Simulation summary

Compound  Symmetry  Case  Functional  Remark  Energy of formation [eV per atom]
SrCa3Pt2Pd  R3m  R3m order with 25% unlike pairs  r2SCAN+SOC  doubtful: it includes the strain energy of another functional's geometry  -0.76
PbCd4S5  R3m  -  DFT-PBEsol  -  -0.54
Sc6P2SbAs3  Cm  -  r2SCAN+D3(BJ)-ATM  doubtful: it includes the strain energy of another functional's geometry  -1.57
Pb2Zn2SeTe3  P-4m2  -  hybrid DFT (HSE06)  -  -0.41
C6H4ClN3  Fdd2  -  r2SCAN+D3(BJ)  -  0.12
HfSe2  P63/mmc  -  r2SCAN+D3(BJ)  -  -1.36
CoCrSb  Pnma  -  PET-OMat-S (machine-learned potential)  doubtful: it relaxed to a cell whose proportions differ from the given one's by over 8%  0.24
LaMnNP  P4/nmm  -  DFT (LDA)  doubtful  -1.33
GdY3Ga4O12  Pm  -  hybrid DFT (HSE06)  doubtful: it includes the strain energy of another functional's geometry  -2.83
MoCo3NiSi7  Pmm2  -  PET-OMat-S (machine-learned potential)  -  -0.36
CuGaSiTe4  I-4  -  DFT-PBEsol  -  -0.14
RuGe  Pnma  -  DFT-PBEsol  -  -0.26
PbSnO3  P4/mbm  -  DFT (LDA)  doubtful: it includes the strain energy of another functional's geometry  -1.69
Ti4PbSiN2  P-6m2  -  WC  doubtful: it includes the strain energy of another functional's geometry  -1.16
LaNiO6Cl  P312  -  r2SCAN+rVV10  not the ground state  -1.04
ordered Mg0.5Cd0.5B2  Fmmm  -  r2SCAN-L  doubtful: it includes the strain energy of another functional's geometry  0.17